Calculated properties

r²SCAN predicts that a Pb$_4$SnS$_2$Se$_3$(11$\bar{2}$0) slab (space group R$\bar{3}$m) (8.5 Å thick film) has a mean nearest-neighbour distance of 2.758 angstrom, a separation of the film's two opposite outermost atomic planes of 6.616 angstrom and a shortest nearest-neighbor distance of 2.730 angstrom.